Compound	System	Method	Remark	Result
gaseous AsH2(iPr)	name: isopropylarsine	binary-encounter-Bethe (BEB) theory on Hartree-Fock orbitals with an ωB97M-V threshold	not checked against measurements	total ionisation cross section σ_ion for 70 eV electrons 12.8 Å²; total ionisation cross section σ_ion for 100 eV electrons 12.2 Å²; total ionisation cross section σ_ion for 200 eV electrons 9.38 Å²; total ionisation cross section σ_ion for 500 eV electrons 5.36 Å²; total ionisation cross section σ_ion for 1000 eV electrons 3.21 Å²
gaseous SiF3(OCH2CF3)⁺	doublet, cation of: trifluoro(2,2,2-trifluoroethoxy)silane	ωB97X-D3(BJ)	-	zero-point energy 1.534 eV